Computed values

Calculations on Fe6Al2B (space group P-62m) with vdW-DF2 yield a mean density of states in a window of roughly ±0.4 eV centred on E_F of 0.816 states/eV per atom, a near-E_F spin polarization of -23.04 % and a highest spin magnetic moment among all atomic sites of 2.074 Bohr magnetons.
With PBEsol+DMFT, we obtain for a neutral Br vacancy (site 1 of 2) in Cs2NbSBr5 (space group I4mm) (36-atom cell) a maximum long-time d-shell magnetic moment in the paramagnetic phase of 0.979 Bohr magnetons and a largest instantaneous d-shell magnetic moment of 1.775 Bohr magnetons.